Calculated properties

With DFT-PBEsol, we obtain for Ca₄ZnAg (No. 97) an atomic volume of 29.7 Å^3/atom. Calculations on CsZn₄BiAs₂ (No. 123) with HISS+SOC yield a lowest zone-center optical phonon frequency (negative if imaginary) of -26.11 cm-1.